DFT results

Si(111):H (1 H per top Si) after H → I exchange at 2.6 sites/nm², recoil ejection of SiI from the surface, center-of-mass impulse on SiI along the outward normal, with its Si atom 2.48 Å below the highest atom and 3 Si-Si bonds to the substrate, cell area 1.15 nm², T = 0 K
functional: r²SCAN
remark: this method missed its lab check on differences between elements' cohesive energies
frozen-atom removal energy (to take neutral SiI far away with every atom frozen): 6.32 eV

HF-modified H:Si₀.₅Ge₀.₅(100)-(2×1) (2.4 added HF/nm², originally one H per dimer atom), recoil ejection of F from the surface, F recoil perpendicular to and away from the surface, outermost site, 1 F–Si surface bond, cell area 1.22 nm², 0 K
functional: RPBE on r²SCAN geometries
remark: not checked against measurements
frozen-atom removal energy (to take neutral F far away with every atom frozen): 6.38 eV

HF-modified Ge(100) (4.7 HF nm⁻² added to the bare p(2×2) buckled-dimer surface), recoil ejection of F from the surface, F recoil perpendicular to and away from the surface, outermost site, 1 F–Ge surface bond, cell area 1.28 nm², 0 K
functional: PBEsol on r²SCAN geometries
remark: the same calculation in r2SCAN missed its lab check on differences between elements' cohesive energies
frozen-atom removal energy (to take neutral F far away with every atom frozen): 5.47 eV

amorphous HfO2 with 6.7 OH per nm², then modified (added HCl: 0.8 per nm²), recoil ejection of HfCl from the surface, HfCl launched as a whole along the outward normal, its Hf having 6 bonds to surface O and lying 3.26 Å below the outermost atom, 1.19 nm² surface cell, T = 0 K
functional: RPBE on r²SCAN geometries
remark: not checked against measurements; a learned potential made the glass
frozen-atom removal energy (to take neutral HfCl far away with every atom frozen): 18.47 eV

amorphous SiO2 with 2.1 OSiMe3 and 2.1 OH per nm², recoil ejection of Si(CH3)3 from the surface, kick along the outward normal to the group Si(CH3)3 as a whole, which has 1 Si-O bond to the surface and whose Si lies 2.09 Å below the highest atom, 1.45 nm² cell at 0 K
functional: HSE06 on r²SCAN geometries
remark: not checked against measurements; a learned potential made the glass
frozen-atom removal energy (to take neutral Si(CH3)3 far away with every atom frozen): 5.91 eV

initially bare Ru(10-10), then modified (added O: 13.1 per nm²), recoil ejection of O from the surface, kick along the outward normal to the O atom, which has 2 O-Ru bonds to the surface and is outermost, 0.92 nm² cell at 0 K
functional: r²SCAN
remark: this method missed its lab check on differences between elements' cohesive energies
frozen-atom removal energy (to take neutral O far away with every atom frozen): 4.79 eV

surface obtained by adding 8.4 Cl atoms per nm² to bare Cu(110), recoil ejection of Cu from the surface, Cu kicked along the outward surface normal, bonded to the surface by 7 Cu-Cu and 2 Cu-Cl bonds, 1.82 Å beneath the topmost atom, 0.72 nm² supercell, T = 0 K
functional: RPBE on r²SCAN geometries
remark: the same calculation in r2SCAN missed its lab check on differences between elements' cohesive energies
frozen-atom removal energy (to take neutral Cu far away with every atom frozen): 3.22 eV